First-principles data

We ran r2SCAN on InZn2Ca3 in Cmmm and found that its occupation n_3d per Zn atom is 10, its occupied Zn 3d band center relative to the Fermi level is -7.19 eV, its occupation n_5s per In atom is 1.6, its occupied In 5s band center relative to the Fermi level is -5.26 eV, its occupation n_5p per In atom is 3.3 and its occupied In 5p band center relative to the Fermi level is -1.44 eV. When OsNdO4 in Pna21 is calculated with r2SCAN, the effective density of states for holes at T = 300 K is 3.6e+20 cm^-3, the splitting between the top valence band and the next same-spin band is 0.00 eV and the absolute energy difference between the majority- and minority-spin VBMs is 0.09 eV. When ordered Ba0.75Sr0.25Pd2 in R3m is calculated with r2SCAN, the occupation n_5p per Ba atom is 5.9, the occupied Ba 5p band center relative to the Fermi level is -13.97 eV, the occupation n_4d per Pd atom is 9.5 and the occupied Pd 4d band center relative to the Fermi level is -2.77 eV. We ran r2SCAN+rVV10 shifted to the HSE06 gap on CaGdCuTe3 in Cmcm and found that its computed excess of the optical onset over the energy gap is 0.44 eV, its direct absorption onset at α = 10 μm⁻¹ is 2.52 eV, its α_dir(589 nm) is 3.8 per μm and its ideal solar cell efficiency for a 0.5 μm thick absorber with direct absorption only is 19.1 %. When NiTh2B10 in Pbam is calculated with r2SCAN, the unscreened plasma frequency is 4.08 eV, the r.m.s. Fermi speed is 5.04 ×10⁵ m/s, the ρ0 × λ is 15.9 ×10⁻¹⁶ Ω m², the ωp,min is 3.50 eV, the ωp,max is 4.35 eV and the resistivity × MFP along the best axis is 14.5 ×10⁻¹⁶ Ω m². We ran r2SCAN on Ga7In6 in R-3m and found that its average QTAIM charge of In is 0.14 e and its average QTAIM charge of Ga is -0.12 e. We ran r2SCAN on WNi9Sb2 in P4/mmm and found that its unscreened plasma frequency is 2.58 eV, its r.m.s. Fermi speed is 1.95 ×10⁵ m/s, its ρ0 × λ is 16.7 ×10⁻¹⁶ Ω m², its ωp,min is 1.95 eV, its ωp,max is 2.84 eV and its resistivity × MFP along the best axis is 14.4 ×10⁻¹⁶ Ω m². When MnHfGe in I4/mmm is calculated with r2SCAN, the hafnium 5d density of states at the Fermi energy per eV per hafnium atom is 0.66, the manganese 3d density of states at the Fermi energy per eV per manganese atom is 0.90, the germanium 4s density of states at the Fermi energy per eV per germanium atom is 0.017 and the germanium 4p density of states at the Fermi energy per eV per germanium atom is 0.17. We ran r2SCAN on neptunium-237 Mössbauer spectra of NpNaKBr6 in P-31c and found that its Np isomer shift relative to NpAl2 is -2 mm/s. We ran r2SCAN on BiLaSr2O6 in R-3 and found that its average QTAIM charge of Sr is 1.62 e, its average QTAIM charge of La is 2.12 e, its average QTAIM charge of Bi is 2.58 e and its average QTAIM charge of O is -1.32 e. When InPt4Ca2Sb3 in P-4m2 is calculated with r2SCAN, the calcium 3d density of states at the Fermi energy per eV per calcium atom is 0.37, the platinum 5d density of states at the Fermi energy per eV per platinum atom is 0.36, the indium 5s density of states at the Fermi energy per eV per indium atom is 0.090, the indium 5p density of states at the Fermi energy per eV per indium atom is 0.42, the antimony 5s density of states at the Fermi energy per eV per antimony atom is 0.060 and the antimony 5p density of states at the Fermi energy per eV per antimony atom is 0.46. When ZnAlMoO4 in Cmcm is calculated with r2SCAN+U, the hole mass along the b-axis is 2.7 m_0, the effective mass of holes in the a direction is 4.4 m_0 and the c-axis hole mass mh,c is 10 m_0. We ran r2SCAN on Ru4CoZr5 in P4/mmm (remark: metallic, and in good metals electrons carry most of the heat) and found that its Pugh's ratio B/G is 2.15, its vl is 5.69 km s⁻¹, its transverse elastic wave velocity vt is 3.05 km s⁻¹, its average speed of sound is 3.41 km s⁻¹, its Debye temperature (ΘD) is 393 K and its κph,min is 0.99 W/(m K). When NiSnP2O8 in P21/m is calculated with r2SCAN+U, the occupation n_3d per Ni atom is 8.2, the centre of gravity of the occupied Ni 3d states with respect to the top of the valence band is -2.23 eV, the occupation n_5s per Sn atom is 0.6, the centre of gravity of the occupied Sn 5s states with respect to the top of the valence band is -8.13 eV, the occupation n_5p per Sn atom is 0.9 and the centre of gravity of the occupied Sn 5p states with respect to the top of the valence band is -5.58 eV. When Ni3Ti3GeSi2 in P-62m is calculated with r2SCAN, the imaginary part of the interband dielectric function at 0.5 eV is 39, the imaginary part of the interband dielectric function at 0.75 eV is 32, the imaginary part of the interband dielectric function at 1 eV is 32, the imaginary part of the interband dielectric function at 1.25 eV is 31, the imaginary part of the interband dielectric function at 1.5 eV is 26 and the imaginary part of the interband dielectric function at 2 eV is 20. When SrCoCmO4 in I4mm is calculated with r2SCAN+U, the absolute value of eQV_zz/h at the cobalt nucleus is 24.8 MHz and the highest Co NQR frequency is 5.30 MHz. We ran HSE06 on monoclinic Na3Sc2P3O12 in Cc and found that its computed Eg (direct) is 6.84 eV and its computed fundamental gap including spin–orbit effects is 6.84 eV. When PdMg2Li3O6 in C2/m is calculated with r2SCAN, the resistivity × MFP, worst axis is 52.0 ×10⁻¹⁶ Ω m² and the transport spin polarization Pt is -100 %. When Au2CoLa8 in C2/m is calculated with r2SCAN, the lanthanum 5d density of states at the Fermi energy per eV per lanthanum atom is 0.99, the lanthanum 4f density of states at the Fermi energy per eV per lanthanum atom is 0.11, the cobalt 3d density of states at the Fermi energy per eV per cobalt atom is 0.27 and the gold 5d density of states at the Fermi energy per eV per gold atom is 0.057. We ran r2SCAN+rVV10 on Er2PoS2 in Immm (remark: 4f levels left out) and found that its formation energy relative to the convex hull is 19 meV per atom, its ρ_calc is 6.83 g cm⁻³ and its ΔHf (incl. SOC) is -1.983 eV atom⁻¹. When La21Fe8C12Bi7 in Fm-3m is calculated with r2SCAN, the stiffness coefficient c11 is 109 GPa, the stiffness coefficient c12 is 37.6 GPa and the stiffness coefficient c44 is 42.4 GPa. When GaRhMgSc in F-43m is calculated with r2SCAN, the average QTAIM charge of Sc is 1.50 e, the average QTAIM charge of Mg is 1.58 e, the average QTAIM charge of Rh is -1.94 e and the average QTAIM charge of Ga is -1.15 e. We ran r2SCAN shifted to the HSE06 gap on MgAl2(PO4)2(OH)2·8H2O in P-1 and found that its direct absorption onset at α = 1 μm⁻¹ is 8.02 eV, its computed excess of the optical onset over the energy gap is 1.02 eV, its direct absorption onset at α = 10 μm⁻¹ is 8.77 eV, its α_dir(589 nm) is 0.00 per μm and its ideal solar cell efficiency for a 0.5 μm thick absorber with direct absorption only is 0.0 %. We ran r2SCAN+U+rVV10 on CoYCsBr6 in C2 and found that its local magnetic moment on Co is 2.68 Bohr magnetons.